Computed values

According to DFT (PBEsol), Ca$_3$SiSe (Imma, no. 74) (-1% biaxial strain in the (001) plane) has a hole eff. mass (directional harmonic avg.) of 0.576 m0, an elastic strain energy of 0.797 meV per atom and an average in-plane normal stress (+ tensile, − compressive) of -0.434 GPa. According to r2SCAN meta-GGA, ScCu2InO4 (P-3m1) has a hole eff. mass (directional harmonic avg.) of 2.712 m0, a polycrystalline shear modulus in the Voigt-Reuss-Hill approximation of 44.38 GPa, a Hill-averaged Young's modulus of 120.8 GPa, an elastic modulus C$_{11}$ of 206.0 GPa and an elastic modulus C$_{12}$ of 77.18 GPa. According to DFT (PBE), PbLaAlO4 (I4mm) has a hole eff. mass (directional harmonic avg.) of 0.661 m0. According to DFT (PBE), AlGa$_2$BAs$_4$ (Pm, no. 6) (-1.5% uniaxial strain along [100]) has a hole eff. mass (directional harmonic avg.) of 0.130 m0, an elastic strain energy of 1.485 meV per atom and a tension-positive uniaxial stress of -1.450 GPa. At the DFT-LDA level, YLaMgO$_4$ (I4mm, no. 107) (at 2 GPa) (remark: doubtful) shows a hole eff. mass (directional harmonic avg.) of 1.617 m0. According to DFT-LDA, Mg$_8$S$_7$Se (P3m1, no. 156) has a hole eff. mass (directional harmonic avg.) of 0.693 m0. At the DFT (PBE) level, ScYSi$_2$O$_7$ (C2, no. 5) (-0.75% biaxial strain in the (001) plane) shows a hole eff. mass (directional harmonic avg.) of 2.529 m0, an elastic strain energy of 1.076 meV per atom and an average in-plane normal stress (+ tensile, − compressive) of -1.650 GPa. At the DFT (PBEsol) level, Pb$_6$S$_5$Se (P$\bar{6}$m2, no. 187) shows a hole eff. mass (directional harmonic avg.) of 0.262 m0. At the PBE+D3 level, ZnMgO$_2$ (R$\bar{3}$m, no. 166) (+2.4% uniaxial strain along [0001]) shows a hole eff. mass (directional harmonic avg.) of 1.074 m0, an elastic strain energy of 4.392 meV per atom and a tension-positive uniaxial stress of 6.511 GPa. At the RPBE level, Ga3AlO6 (Cm) (+0.5% biaxial strain in the (100) plane) shows a hole eff. mass (directional harmonic avg.) of 3.585 m0. At the PBE+D3(BJ) level, Al$_2$TeSe (R3m, no. 160) shows a hole eff. mass (directional harmonic avg.) of 0.345 m0, a polycrystalline shear modulus in the Voigt-Reuss-Hill approximation of 17.61 GPa, a Hill-averaged Young's modulus of 43.65 GPa, an elastic modulus C$_{11}$ of 81.35 GPa and an elastic modulus C$_{12}$ of 20.79 GPa. At the SCAN level, InSc$_3$N$_4$ (P2$_1$/m, no. 11) (-0.75% uniaxial strain along [100]) shows a hole eff. mass (directional harmonic avg.) of 0.543 m0. According to DFT (PBE), GeHfO$_4$ (Cmmm, no. 65) has a hole eff. mass (directional harmonic avg.) of 1.742 m0, a polycrystalline shear modulus in the Voigt-Reuss-Hill approximation of 110.2 GPa, a Hill-averaged Young's modulus of 281.0 GPa, a Poisson's ratio ν$_H$ in the Hill approximation of 0.274 and a polycrystalline longitudinal sound velocity of 6.767 km/s. According to PBE+D3(BJ), WMoS3Se (P3m1) (+1.5% uniaxial strain along [1-100]) has a hole eff. mass (directional harmonic avg.) of 0.775 m0, an elastic strain energy of 2.592 meV per atom and a tension-positive uniaxial stress of 3.155 GPa. According to mBJ, ZnCd$_2$MgS$_4$ (P3m1, no. 156) (+2% uniaxial strain along [1-100]) has a hole eff. mass (directional harmonic avg.) of 0.752 m0. At the DFT-LDA level, Al$_5$P$_2$As$_3$ (Cm, no. 8) shows a hole eff. mass (directional harmonic avg.) of 0.285 m0. As measured, unstrained ZnS (phase not stated) has a hole mass of 0.58 m_e. At the DFT (PBE) level, 10H-ZnS (P63mc) (+0.8% biaxial strain in the (0001) plane) shows a hole eff. mass (directional harmonic avg.) of 0.395 m0, an elastic strain energy of 1.000 meV per atom and an average in-plane normal stress (+ tensile, − compressive) of 1.144 GPa. At the DFT (PBE) level, InAlO3 (R-3c) shows a hole eff. mass (directional harmonic avg.) of 1.812 m0. At the DFT-LDA level, rhombohedral perovskite NbKO$_3$ (remark: doubtful) shows a hole eff. mass (directional harmonic avg.) of 1.378 m0. At the DFT (PBE) level, Hf$_2$SrBaO$_6$ (P4/mmm, no. 123) (+1% uniaxial strain along [001]) (remark: doubtful) shows a hole eff. mass (directional harmonic avg.) of 1.287 m0. According to DFT (PBE), CdSiO$_3$ (C2/m, no. 12) (-3% biaxial strain in the (100) plane) (remark: doubtful) has a hole eff. mass (directional harmonic avg.) of 2.132 m0 and an elastic strain energy of 15.47 meV per atom. At the r2SCAN meta-GGA level, BaPbZr2O6 (Pmm2) (remark: doubtful) shows a hole eff. mass (directional harmonic avg.) of 1.721 m0. According to PBE+D3(BJ), Ga$_3$InSe$_4$ (P3m1, no. 156) (-2% biaxial strain in the (0001) plane) has a hole eff. mass (directional harmonic avg.) of 0.248 m0, an elastic strain energy of 6.964 meV per atom and an average in-plane normal stress (+ tensile, − compressive) of -2.185 GPa. At the RPBE level, CaLa3As3S (P-6m2) shows a hole eff. mass (directional harmonic avg.) of 0.338 m0. At the DFT (PBE) level, LiHTaNbO6 (R3) shows a hole eff. mass (directional harmonic avg.) of 2.037 m0. At the DFT (PBE) level, ScZnRbN$_2$ (P$\bar{4}$m2, no. 115) (remark: doubtful) shows a hole eff. mass (directional harmonic avg.) of 1.551 m0. At the DFT (PBEsol) level, GeSi$_3$O$_8$ (C2, no. 5) shows a hole eff. mass (directional harmonic avg.) of 2.342 m0. According to revTPSS, GeBiSbS4 (R3m) (+1% biaxial strain in the (0001) plane) (remark: doubtful: the gap is so narrow that the bands may be inverted) has a hole eff. mass (directional harmonic avg.) of 0.576 m0. According to rev-vdW-DF2, beta-ZrNCl (-1.5% biaxial strain in the (0001) plane) has a hole eff. mass (directional harmonic avg.) of 0.851 m0, an elastic strain energy of 6.221 meV per atom and an average in-plane normal stress (+ tensile, − compressive) of -3.780 GPa. According to r²SCAN+D3(BJ), AuBr (P42/ncm) (+2.4% biaxial strain in the (001) plane, other dimensions held) has a hole eff. mass (directional harmonic avg.) of 0.693 m0, an elastic strain energy of 3.865 meV per atom and an average in-plane normal stress (+ tensile, − compressive) of 0.902 GPa. At the SCAN level, GaLiS$_2$ (R$\bar{3}$m, no. 166) shows a hole eff. mass (directional harmonic avg.) of 0.579 m0. At the LDA+U level, TiZrSr$_2$O$_6$ (Amm2, no. 38) (at 6 GPa) (remark: doubtful) shows a hole eff. mass (directional harmonic avg.) of 1.302 m0.